Computed values

Q: What does optB88-vdW give for Pd8Au2AlIn (space group P-1) (remark: doubtful: it includes the strain energy of another functional's geometry)?
A: The formation energy is -0.36 eV/atom.

Task: estimate the DFT-HSE06 result for HfSi$_2$V$_2$Zr (space group I4mm, #107).
Answer: formation energy -0.84 eV/atom

Q: What does PET-OMat-S (machine-learned potential) give for MoPtS$_2$Se$_2$ (space group P$\bar{6}$m2, #187) (remark: doubtful: it includes the strain energy of another functional's geometry)?
A: The formation energy is -0.22 eV/atom.

Task: estimate the DFT-PBEsol result for Ca$_5$Ge$_2$MgO$_2$ (space group Imm2, #44).
Answer: formation energy -1.54 eV/atom

Task: estimate the vdW-DF2 result for VMo2S5Se (space group P3m1).
Answer: formation energy -0.88 eV/atom

Q: What does DFT (LDA) give for Hf2SiP3 (space group P-4m2) (remark: doubtful: it includes the strain energy of another functional's geometry)?
A: The formation energy is -0.99 eV/atom.

Q: What does BLYP give for Ag$_2$CdGeSe$_4$ (space group I$\bar{4}$, #82) (remark: doubtful: it includes the strain energy of another functional's geometry)?
A: The formation energy is -0.32 eV/atom.

Q: What does DFT-HSE06 give for Sn$_2$Ti (space group I4/mcm, #140)?
A: The formation energy is -0.22 eV/atom.

Task: estimate the PET-MAD-S 1.6 (machine-learned potential) result for Nb$_3$Ta (space group P2/m, #10).
Answer: formation energy 0.00 eV/atom

Task: estimate the MACE-MPA-0 (machine-learned potential) result for Nb$_4$Pt (space group C2/m, #12).
Answer: formation energy -0.23 eV/atom

Q: What does SevenNet-l3i5 (machine-learned potential) give for MgS$_4$Zn$_3$ (space group P$\bar{4}$m2, #115)?
A: The formation energy is -0.96 eV/atom.

Q: What does DFT-HSE06 give for NiSi (space group P63/mmc) (remark: doubtful: it includes the strain energy of another functional's geometry)?
A: The formation energy is 0.00 eV/atom.
In experiments on NiSi (Pnma), the formation enthalpy is -89.6 kJ/mol (298 K).

Task: estimate the DFT-r2SCAN result for Ga$_4$N$_2$PSb (space group Pm, #6).
Answer: formation energy -0.20 eV/atom

Q: What does vdW-DF-C09 give for C$_3$N$_6$Y$_2$ (space group C2/m, #12)?
A: The formation energy is -1.05 eV/atom.

Q: What does r2SCAN+rVV10 give for O$_8$Si$_2$TaY (space group I$\bar{4}$, #82)?
A: The formation energy is -3.25 eV/atom.

Task: estimate the optB86b-vdW result for Ru$_3$Ta (space group I4/mmm, #139).
Answer: formation energy -0.13 eV/atom

Q: What does r2SCAN+D4 give for AlAs$_4$BIn$_2$ (space group Amm2, #38) (remark: doubtful: it includes the strain energy of another functional's geometry)?
A: The formation energy is -0.16 eV/atom.

Task: estimate the DFT (LDA) result for AuCaO$_2$ (space group C2/m, #12) (remark: doubtful: it includes the strain energy of another functional's geometry).
Answer: formation energy -1.94 eV/atom

Task: estimate the DFT-HSE06 result for Co$_4$Fe$_6$NiPd (space group C2/m, #12) (remark: doubtful: it relaxed to a cell whose proportions differ from the given one's by over 8%).
Answer: formation energy -0.35 eV/atom

Q: What does r2SCAN+rVV10 give for CuK$_4$P$_2$S$_8$ (space group P$\bar{1}$, #2)?
A: The formation energy is -1.01 eV/atom.

Task: estimate the r2SCAN-L result for Re$_3$Sn (space group Pm$\bar{3}$n, #223).
Answer: formation energy 0.66 eV/atom

Q: What does SCAN give for SScSeY (space group Pm, #6) (remark: doubtful: it includes the strain energy of another functional's geometry)?
A: The formation energy is -2.03 eV/atom.

Task: estimate the PBEsol+D3(BJ) result for Ag$_2$AsO$_8$PSr$_2$ (space group Amm2, #38).
Answer: formation energy -1.98 eV/atom

Q: What does PET-MAD-S 1.6 (machine-learned potential) give for Au2Cd3 (space group R-3m) (remark: doubtful: it relaxed to a cell whose proportions differ from the given one's by over 8%)?
A: The formation energy is -0.09 eV/atom.